Computed values

Q: What does PBEsol (partly with r2SCAN force constants) + T-matrix and Boltzmann transport give for substitutional antimony on the carbon site in 4H-silicon carbide (4H phase, C h-site, charge state 0, spin moment 1 μ_B per defect, defect density 1e20 cm^-3, averaged over crystal directions) (remark: the same calculation in r2SCAN missed its lab check; leaves out scattering by the defect's spin or reorientation; from a small supercell, whose images affect the defect strongly; sensitive to a small gap between the defect's levels)?
A: The decrease in the lattice contribution to the thermal conductivity at room temperature is 71 % and the extra thermal resistivity at room temperature is 5.6 m K/kW.